We ran TPSS on a (100) slab of Cd₂ZnS₂Se (I4̄m2) (6.1 Å thick) and found that its calculated lowest direct bandgap is 1.757 eV.